YRuSn2 [Cmcm], (001) surface, 3.7 Å film
functional: DFT-r2SCAN
mean distance to the closest neighbouring atom: 2.690 Å
z_max − z_min of the slab's atomic positions: 3.005 Å
min. internuclear distance: 2.676 Å

trigonal cesium hexachloroplutonate(IV) [No. 164], S dopant on a Cl site, 1 out of 18
functional: DFT-HSE06
calculated largest spacing between adjacent energy levels near the Fermi level: 2.087 eV
calculated energy gap between occupied and unoccupied states: 2.087 eV
total magnetization of the cell: 11 μ_B
maximum atom-resolved spin moment: 4.246 μ_B